KLaSiSe₄ [P2₁], neutral missing selenium atom (v_Se) (site 1 of 4), cell size N_atoms = 28 by HSE -> calculated widest gap near the Fermi level 2.603 eV, calculated gap between filled and empty levels 2.603 eV
2H-copper aluminum oxide, antimony-on-copper substitution (Sb_Cu), 1 out of 8 by WC (remark: doubtful) -> calculated widest gap near the Fermi level 0.934 eV
CaGe2O5 [P-1] by CAM-B3LYP -> calculated widest gap near the Fermi level 7.808 eV, calculated gap between filled and empty levels 7.808 eV
SrLaAgSe₃ [C2/m], yttrium-on-lanthanum substitution (Y_La), 1 out of 6 by HSE -> calculated widest gap near the Fermi level 1.722 eV, calculated gap between filled and empty levels 1.722 eV